Calculated properties

A S-for-N substitution (S<sub>N</sub>) in β-Si<sub>3</sub>N<sub>4</sub> (in its lowest form at each charge) was studied in DD-r²SCAN (remark: not checked against measurements), where its defect relaxation volume in charge state +1 at E<sub>F</sub> = E<sub>VBM</sub> equals 11.5 Å3, its defect relaxation volume in charge state +1 at E<sub>F</sub> = E<sub>CBM</sub> equals 13.8 Å3, its strain derivative of the defect formation energy, dE_f/dε, for biaxial tension in the (001) plane, q = +1, E<sub>F</sub> at the VBM equals -427 meV/% and its formation energy change per unit tensile strain under [100] uniaxial stress, q = +1, E<sub>F</sub> at the valence band maximum equals -123 meV/%.